Crystal, Space group, Functional, Result
Na4Cr2O8·3H2O, No. 43, r2SCAN+SOC, valence-band spin splitting 0.00 meV; CB spin splitting 0.00 meV
SrHf(AsO4)2, No. 147, r2SCAN+SOC, valence-band spin splitting 0.00 meV; VB spin-splitting coefficient α 0.00 eV Å; CB spin splitting 0.00 meV; conduction-band spin-splitting coefficient α 0.00 eV Å
Rb2VS3, No. 12, r2SCAN+SOC, valence-band spin splitting 0.00 meV; VB spin-splitting coefficient α 0.00 eV Å; CB spin splitting 0.00 meV; conduction-band spin-splitting coefficient α 0.00 eV Å
C14H12N2O4Pb, No. 2, r2SCAN+SOC, valence-band spin splitting 0.00 meV; VB spin-splitting coefficient α 0.00 eV Å; CB spin splitting 0.00 meV; conduction-band spin-splitting coefficient α 0.00 eV Å
CaAgSeBr, No. 166, r2SCAN+SOC, valence-band spin splitting 0.00 meV; VB spin-splitting coefficient α 0.00 eV Å; CB spin splitting 0.00 meV; conduction-band spin-splitting coefficient α 0.00 eV Å
GeAsTe3, P-31m, r2SCAN+SOC, valence-band spin splitting 0.00 meV; VB spin-splitting coefficient α 0.00 eV Å; CB spin splitting 0.00 meV; conduction-band spin-splitting coefficient α 0.00 eV Å
Rb2UO2Se2, No. 12, r2SCAN+SOC, valence-band spin splitting 0.00 meV; VB spin-splitting coefficient α 0.00 eV Å; CB spin splitting 0.00 meV; conduction-band spin-splitting coefficient α 0.00 eV Å
K2Tl2SnCl6, No. 12, r2SCAN+SOC, valence-band spin splitting 0.00 meV; VB spin-splitting coefficient α 0.00 eV Å; CB spin splitting 0.00 meV; conduction-band spin-splitting coefficient α 0.00 eV Å
Li2HfSe2S, No. 71, r2SCAN+SOC, valence-band spin splitting 0.00 meV; VB spin-splitting coefficient α 0.00 eV Å; CB spin splitting 0.00 meV; conduction-band spin-splitting coefficient α 0.00 eV Å
cadmium pyrovanadate, No. 12, r2SCAN+SOC, valence-band spin splitting 0.00 meV; VB spin-splitting coefficient α 0.00 eV Å; CB spin splitting 0.00 meV; conduction-band spin-splitting coefficient α 0.00 eV Å
CaMgSe2, No. 160, r2SCAN+SOC, valence-band spin splitting 0.00 meV; CB spin splitting 0.00 meV
InGeTaS5, No. 2, r2SCAN+SOC, valence-band spin splitting 0.00 meV; VB spin-splitting coefficient α 0.00 eV Å; CB spin splitting 0.00 meV; conduction-band spin-splitting coefficient α 0.00 eV Å
IrSb3, Im-3, r2SCAN+SOC, valence-band spin splitting 0.00 meV; VB spin-splitting coefficient α 0.00 eV Å; split-off gap in the conduction band 0.14 eV; CB spin splitting 0.00 meV; conduction-band spin-splitting coefficient α 0.00 eV Å
La2SiO4(CO3), No. 2, r2SCAN+SOC, valence-band spin splitting 0.00 meV; VB spin-splitting coefficient α 0.00 eV Å; CB spin splitting 0.00 meV; conduction-band spin-splitting coefficient α 0.00 eV Å
Cs4HgSb2, No. 166, r2SCAN+SOC, valence-band spin splitting 0.00 meV; VB spin-splitting coefficient α 0.00 eV Å; CB spin splitting 0.00 meV; conduction-band spin-splitting coefficient α 0.00 eV Å
alumina, No. 15, r2SCAN+SOC, valence-band spin splitting 0.00 meV; VB spin-splitting coefficient α 0.00 eV Å; CB spin splitting 0.00 meV; conduction-band spin-splitting coefficient α 0.00 eV Å
K2InCl3, No. 59, r2SCAN+SOC, valence-band spin splitting 0.00 meV; VB spin-splitting coefficient α 0.00 eV Å; CB spin splitting 0.00 meV; conduction-band spin-splitting coefficient α 0.00 eV Å
Ba(C2H2O4)(C2O4)·2H2O, No. 15, r2SCAN+SOC, valence-band spin splitting 0.00 meV; VB spin-splitting coefficient α 0.00 eV Å; CB spin splitting 0.00 meV; conduction-band spin-splitting coefficient α 0.00 eV Å
Ba6PtTi5O18, No. 156, r2SCAN+SOC, valence-band spin splitting 0.00 meV; CB spin splitting 10 meV; conduction-band spin-splitting coefficient α 0.12 eV Å
HgAl2Te3S, No. 1, r2SCAN+SOC, valence-band spin splitting 16 meV; VB spin-splitting coefficient α 0.54 eV Å; CB spin splitting 7 meV; conduction-band spin-splitting coefficient α 0.30 eV Å
Hg2Nb2O7, No. 227, r2SCAN+SOC, valence-band spin splitting 0.00 meV; VB spin-splitting coefficient α 0.00 eV Å; CB spin splitting 0.00 meV; conduction-band spin-splitting coefficient α 0.00 eV Å
YScTe3, No. 11, r2SCAN+SOC, valence-band spin splitting 0.00 meV; VB spin-splitting coefficient α 0.00 eV Å; CB spin splitting 0.00 meV; conduction-band spin-splitting coefficient α 0.00 eV Å
SrSeO3, P21/c, r2SCAN+SOC, valence-band spin splitting 0.00 meV; VB spin-splitting coefficient α 0.00 eV Å; CB spin splitting 0.00 meV; conduction-band spin-splitting coefficient α 0.00 eV Å
Os2As3P, Pm, r2SCAN+SOC, valence-band spin splitting 160 meV; CB spin splitting 45 meV